Calculated properties

Q: What does r²SCAN give for AuI4Tl (C2/m, no. 12)?
A: The smallest first-neighbour distance of iodine is 2.656 Å and the longest I–neighbour distance in the first coordination sphere is 2.656 Å.

Task: estimate the LDA result for CGe3Pb2 (Cm, no. 8) (at a pressure of 4 GPa).
Answer: DOS within ~0.2 eV of EF 0.120 states/eV per atom

Q: What does r²SCAN give for ordered Ba0.5Ca0.5Te (P4/mmm, no. 123)?
A: The Hill-averaged shear modulus GH is 20.60 GPa, the Hill-averaged Young's modulus is 51.67 GPa, the c11 is 61.25 GPa, the c12 is 32.41 GPa and the c13 is 11.91 GPa.

Q: What does SG4 give for Ga2MoNi12Ta (I4/mmm, no. 139)?
A: The DOS within ~0.4 eV of EF is 0.595 states/eV per atom.